Simulation summary

Calculations on an O atom (bonded to 2 In and 1 Ga at 1.80 to 2.11 Å) in amorphous InGaZnO4 of low density (5.24 g/cm³) (defect-free, quenched sample 1) with LAK on r2SCAN geometries (remark: such values missed their lab check; a learned potential made the glass) yield a ¹⁷O QCC (C_Q) of 4.71 MHz.